* Al4 O10 Si1 Sn1 [Amm2, No. 38]: GGA-PBEsol density 4.235 g/cc, mean nearest-neighbor separation 1.831 Å, a 9.657 Å, unit cell dimension b 3.580 Å, cell length c 9.407 Å, mean separation ⟨d⟩ between silicon and its 6 closest neighbors 1.824 Å
* Au1 Co3 Th2 [P-6m2, No. 187]: r²SCAN density 11.53 g/cc, mean nearest-neighbor separation 2.642 Å, a 4.199 Å, cell length c 7.903 Å, mean separation ⟨d⟩ between gold and its 3 closest neighbors 2.424 Å, mean separation ⟨d⟩ between cobalt and its 3 closest neighbors 2.424 Å
* TaAg3 [I4/mmm]: GGA-PBE density 11.97 g/cc, mean nearest-neighbor separation 2.833 Å, mean separation ⟨d⟩ between silver and its 12 closest neighbors 2.979 Å
* Ge1 In2 O7 Si1 [Cm, No. 8]: GGA-PBEsol density 5.351 g/cc, mean nearest-neighbor separation 1.763 Å, a 6.602 Å, unit cell dimension b 8.770 Å, cell length c 4.848 Å, β angle of the conventional unit cell 102.0 deg
* Al1 Ga3 O12 Sc4 [R3, No. 146]: GGA-PBEsol density 4.798 g/cc, mean nearest-neighbor separation 1.975 Å, a 5.131 Å, cell length c 27.69 Å, mean separation ⟨d⟩ between gallium and its 6 closest neighbors 2.027 Å, mean separation ⟨d⟩ between aluminum and its 6 closest neighbors 1.952 Å
* InGaAl6B4As12 [P1]: GGA-PBE density 4.335 g/cc, mean nearest-neighbor separation 2.260 Å, a 6.743 Å, unit cell dimension b 7.698 Å, cell length c 10.24 Å, mean separation ⟨d⟩ between gallium and its 4 closest neighbors 2.456 Å
* Al1 In2 N5 Sc1 Y1 [Imm2, No. 44]: GGA-PBE density 6.240 g/cc, mean nearest-neighbor separation 2.231 Å, a 3.236 Å, unit cell dimension b 4.683 Å, cell length c 16.17 Å, mean separation ⟨d⟩ between scandium and its 6 closest neighbors 2.268 Å
* Al1 Ge1 Ni12 Si2 [I4/mmm, No. 139]: GGA-PBE density 8.054 g/cc, mean nearest-neighbor separation 2.469 Å, a 5.006 Å, cell length c 14.15 Å, mean separation ⟨d⟩ between germanium and its 12 closest neighbors 2.528 Å, mean separation ⟨d⟩ between aluminum and its 12 closest neighbors 2.525 Å
* Al4AsP3 [P-43m]: GGA-PBEsol density 2.722 g/cc, mean nearest-neighbor separation 2.384 Å, a 5.520 Å, mean separation ⟨d⟩ between phosphorus and its 4 closest neighbors 2.377 Å, mean separation ⟨d⟩ between arsenic and its 4 closest neighbors 2.430 Å
* SnCN2H5Br3 [Amm2]: LDA density 3.429 g/cc, mean nearest-neighbor separation 1.607 Å, a 5.959 Å, unit cell dimension b 7.862 Å, cell length c 8.342 Å, mean separation ⟨d⟩ between bromine and its 5 closest neighbors 2.835 Å
* Al1 K1 Te2 [I4/mcm, No. 140]: GGA-PBEsol density 4.274 g/cc, mean nearest-neighbor separation 2.852 Å, a 8.505 Å, cell length c 6.902 Å, mean separation ⟨d⟩ between aluminum and its 4 closest neighbors 2.653 Å
* Hf3 N4 Zr1 [Pm-3m, No. 221]: GGA-PBE density 11.97 g/cc, mean nearest-neighbor separation 2.279 Å, a 4.558 Å, mean separation ⟨d⟩ between hafnium and its 6 closest neighbors 2.279 Å, mean separation ⟨d⟩ between zirconium and its 6 closest neighbors 2.279 Å
* Co3 Fe1 Mn2 P3 [Amm2, No. 38]: GGA-PBEsol density 7.487 g/cc, mean nearest-neighbor separation 2.221 Å, a 3.397 Å, unit cell dimension b 9.898 Å, cell length c 5.744 Å, mean separation ⟨d⟩ between manganese and its 11 closest neighbors 2.532 Å
* Ge2 N4 Sn1 [R3m, No. 160]: GGA-PBE density 6.646 g/cc, mean nearest-neighbor separation 2.003 Å, a 6.069 Å, cell length c 15.04 Å, mean separation ⟨d⟩ between tin and its 4 closest neighbors 2.100 Å
* Cl3 P1 Sc2 [P4/mmm, No. 123]: GGA-PBE density 2.759 g/cc, mean nearest-neighbor separation 2.538 Å, a 5.229 Å, cell length c 5.000 Å, mean separation ⟨d⟩ between chlorine and its 2 closest neighbors 2.538 Å
* MoW2O9 [Cmmm]: GGA-PBE density 5.508 g/cc, mean nearest-neighbor separation 1.912 Å, a 7.444 Å, unit cell dimension b 12.88 Å, cell length c 3.823 Å, mean separation ⟨d⟩ between tungsten and its 6 closest neighbors 1.914 Å